HSE06 gives a (001) slab of KZrF5 (potassium zirconium fluoride) in Immm (slab thickness = 9.1 Å) an IP of 11.06 eV.